DFT results

Task: estimate the r2SCAN ΔSCF on r2SCAN+rVV10 geometries result for a surface Zn atom (bonded to 3 O, and to O of the adsorbate; 1.4 Å below the adsorbate-free surface's top heavy atom) beside intact adsorbed acetylacetone (enol) on hydroxylated wurtzite ZnO(0001), with 5.6 bridging OH per nm² (coverage 0.92 per nm²) (remark: the slab has an unscreened polarization field; the slab's own field lowers the top's lines by roughly 0.2 eV against the substrate's; its calibration, in a metal, may not carry over; at best metastable, as a reacted form is lower; a bond of the surface opens).
Answer: Zn 2p3/2 core-level binding energy (CLBE, from the surface's pre-adsorption vacuum level, aligned to one measured peak) 1024.47 eV